TiSn3O8 (titanium tin oxide) (Immm), element: Ti by PBEsol, harmonic => root-mean-square displacement of Ti along one axis at 298 K by PBEsol 0.067 Å